Simulation summary

With transition-state theory on rev-vdW-DF2//r²SCAN+rVV10, we obtain for the etch step (*Ge)2(*GeH)Ge(OH) + HCl(g) → (*Ge)(*GeH)GeCl(OH) + *GeH (HCl breaking the Ge-Ge back bond) on (100)-oriented germanium (2×1 surface, 1 OH + 1 H on each dimer, all OH on one side of the dimer row) (at the Ge that starts bonded to O at 1.80, Ge at 2.44, Ge at 2.45 and Ge at 2.52 Å, whose 2.45 Å bond breaks, 1.28 nm² cell) (remark: r2SCAN+rVV10 missed its lab check on barriers; a higher saddle may lie on the way; a lower path may exist; the saddle covers only a later part of the step) a common logarithm of the rate in s⁻¹ per empty site for crossing the barrier from the gas at 1 Torr and 250 °C of -9.4 and a common logarithm of the rate in s⁻¹ per empty site for crossing the barrier from the gas at 1 Torr and 600 °C of -4.3.

With transition-state theory on rev-vdW-DF2//r²SCAN+rVV10, we obtain for the etch step (*Ge)(*Si)Ge(OH)2 + H2O(g) → (*Ge)Ge(OH)3 + *SiH (H2O breaking the Ge-Si back bond; once the site has reacted with 1 H2O) on (100) surface of Si<sub>0.5</sub>Ge<sub>0.5</sub> in the 2×1 reconstruction with one H at each end of every dimer (at the Ge that starts bonded to O at 1.79, O at 1.80, Si at 2.40 and Ge at 2.44 Å, whose 2.40 Å bond breaks, 1.22 nm² cell) (remark: r2SCAN+rVV10 missed its lab check on barriers; one random arrangement of the alloy) a common logarithm of the rate in s⁻¹ per empty site for crossing the barrier from the gas at 1 Torr and 25 °C of -18.0, a common logarithm of the rate in s⁻¹ per empty site for crossing the barrier from the gas at 1 Torr and 250 °C of -9.5, a common logarithm of the rate in s⁻¹ per empty site for crossing the barrier from the gas at 1 Torr and 600 °C of -4.8, a log₁₀ of the surface reaction rate constant k (s⁻¹) from the adsorbed state at 25 °C of -14.6, a log₁₀ of the surface reaction rate constant k (s⁻¹) from the adsorbed state at 250 °C of -3.2 and a log₁₀ of the surface reaction rate constant k (s⁻¹) from the adsorbed state at 600 °C of 2.9.

Calculations on the etch step *AsH + HBr(g) → Br (on 1 In) + *AsH-H (HBr splitting its H-Br bond; once the site has reacted with 1 HBr) on pristine In<sub>0.5</sub>Ga<sub>0.5</sub>As(110) (1.46 nm² cell) with transition-state theory on HSE06-D3(BJ)//r²SCAN+rVV10 (remark: not checked against measurements; a barrierless path may exist; a lower path may exist; the alloy is an ordered stand-in) yield a common logarithm of the rate in s⁻¹ per empty site for crossing the barrier from the gas at 1 Torr and 250 °C of 2.1, a common logarithm of the rate in s⁻¹ per empty site for crossing the barrier from the gas at 1 Torr and 600 °C of 2.7, a log₁₀ of the surface reaction rate constant k (s⁻¹) from the adsorbed state at 25 °C of -1.1, a log₁₀ of the surface reaction rate constant k (s⁻¹) from the adsorbed state at 250 °C of 5.1 and a log₁₀ of the surface reaction rate constant k (s⁻¹) from the adsorbed state at 600 °C of 8.4.

With transition-state theory on rev-vdW-DF2//r²SCAN+rVV10, we obtain for the reaction O-InMe2* + H2O → O-InMe(OH)* + CH4 (co-reactant's ligand exchange; following O-H* + InMe3 → O-InMe2* + CH4; the grafted In is bonded to one O and one OH of the surface) on hydroxylated α-Al<sub>2</sub>O<sub>3</sub>(0001) with 15.3 bridging OH per nm² (1.37 nm² cell) (remark: r2SCAN+rVV10 missed its lab check on barriers) a log_10 r for barrier crossing from the gas phase (r in s⁻¹ per unoccupied site, p = 1 Torr, T = 100 °C) of -0.6, a log_10 r for barrier crossing from the gas phase (r in s⁻¹ per unoccupied site, p = 1 Torr, T = 200 °C) of 0.1, a log_10 r for barrier crossing from the gas phase (r in s⁻¹ per unoccupied site, p = 1 Torr, T = 300 °C) of 0.6, a log_10 r for barrier crossing from the gas phase (r in s⁻¹ per unoccupied site, p = 1 Torr, T = 400 °C) of 0.9, a log10 k for the surface reaction of the adsorbed reactant (k in s⁻¹, 100 °C) of 1.4 and a log10 k for the surface reaction of the adsorbed reactant (k in s⁻¹, 200 °C) of 3.9.

With transition-state theory on rev-vdW-DF2//r²SCAN+rVV10, we obtain for the reaction PH3(g) + Cl* → PH2* + HCl(g) (exchange with a surface group; the molecule's H atom bonds to the surface group's Cl atom, and the rest of the molecule stays on the surface) at a surface Ga atom on otherwise clean GaSb(110) (a neighbouring Sb bears H, 1.58 nm² cell) (remark: not checked against measurements; the products lie above the transition state; the saddle may be that of another motion) a lg(r/s⁻¹) per free surface site, gas → TS, 1 Torr, 400 °C of 0.7, a lg(r/s⁻¹) per free surface site, gas → TS, 1 Torr, 550 °C of 1.2, a lg(r/s⁻¹) per free surface site, gas → TS, 1 Torr, 700 °C of 1.6, a log10 k (s⁻¹) for barrier crossing from the adsorbed state, 400 °C of 5.8, a log10 k (s⁻¹) for barrier crossing from the adsorbed state, 550 °C of 7.2 and a log10 k (s⁻¹) for barrier crossing from the adsorbed state, 700 °C of 8.1.

Calculations on the etch step (*N)2(*NH)Si(OH) + H2O(g) → (*N)(*NH)Si(OH)2 + *NH (H2O breaking the Si-N back bond (to *N), with a neighbouring group of the surface as the proton's relay) on amorphous Si3N4 with 4.3 NH2 and 4.3 NH per nm² (at the Si that starts bonded to O at 1.64, N at 1.71, N at 1.79 and N at 1.86 Å, whose 1.86 Å bond breaks, 1.16 nm² cell) with transition-state theory on rev-vdW-DF2//r²SCAN+rVV10 (remark: r2SCAN+rVV10 missed its lab check on barriers; a higher saddle may lie on the way; a lower path may exist; its edge-sharing tetrahedra may be unusually reactive; one patch of a glass that a learned potential made; one site of one small amorphous model; the surface is metastable, as it has a lower form) yield a common logarithm of the rate in s⁻¹ per empty site for crossing the barrier from the gas at 1 Torr and 25 °C of -14.2, a common logarithm of the rate in s⁻¹ per empty site for crossing the barrier from the gas at 1 Torr and 250 °C of -7.6, a common logarithm of the rate in s⁻¹ per empty site for crossing the barrier from the gas at 1 Torr and 600 °C of -4.0, a log₁₀ of the surface reaction rate constant k (s⁻¹) from the adsorbed state at 25 °C of -14.0, a log₁₀ of the surface reaction rate constant k (s⁻¹) from the adsorbed state at 250 °C of -3.1 and a log₁₀ of the surface reaction rate constant k (s⁻¹) from the adsorbed state at 600 °C of 2.7.

With transition-state theory on HSE06-D3(BJ)//r²SCAN+rVV10 with a ωB97M-V cluster correction, we obtain for the etch step (*O)2SiF2 + Cl2(g) → (*O)SiClF2 + *OCl (Cl2 breaking the Si-O back bond; once the site has reacted with 1 HF) on amorphous SiO2 with 4.1 OH per nm² (at the Si that starts bonded to F at 1.57, F at 1.58, O at 1.60 and O at 1.61 Å, whose 1.60 Å bond breaks, 1.45 nm² cell) (remark: r2SCAN+rVV10 missed its lab check on barriers; a higher saddle may lie on the way; a lower path may exist; a spin crossing wasn't calculated; one patch of a glass that a learned potential made; one site of one small amorphous model; the surface is metastable, as it has a lower form) a common logarithm of the rate in s⁻¹ per empty site for crossing the barrier from the gas at 1 Torr and 25 °C of -48.1, a common logarithm of the rate in s⁻¹ per empty site for crossing the barrier from the gas at 1 Torr and 250 °C of -26.5, a common logarithm of the rate in s⁻¹ per empty site for crossing the barrier from the gas at 1 Torr and 600 °C of -14.9, a log₁₀ of the surface reaction rate constant k (s⁻¹) from the adsorbed state at 25 °C of -45.3, a log₁₀ of the surface reaction rate constant k (s⁻¹) from the adsorbed state at 250 °C of -20.7 and a log₁₀ of the surface reaction rate constant k (s⁻¹) from the adsorbed state at 600 °C of -7.6.

Calculations on the reaction O-InEt2* + H2O → O-InEt(OH)* + C2H6 (co-reactant's ligand exchange; following O-H* + InEt3 → O-InEt2* + C2H6; the grafted In is bonded to one O and one OH of the surface) on hydroxylated rutile SnO2(110), with 4.7 terminal OH and 4.7 bridging OH per nm² (1.29 nm² cell) with transition-state theory on r²SCAN+rVV10 (remark: this method missed its lab check on barriers; a higher saddle may lie on the way; sensitive to the slab's thickness) yield a lg(r/s⁻¹) per free surface site, gas → TS, 1 Torr, 100 °C of 1.0, a lg(r/s⁻¹) per free surface site, gas → TS, 1 Torr, 200 °C of 1.2, a lg(r/s⁻¹) per free surface site, gas → TS, 1 Torr, 300 °C of 1.4, a lg(r/s⁻¹) per free surface site, gas → TS, 1 Torr, 400 °C of 1.5, a log10 k (s⁻¹) for barrier crossing from the adsorbed state, 100 °C of 2.3 and a log10 k (s⁻¹) for barrier crossing from the adsorbed state, 200 °C of 4.6.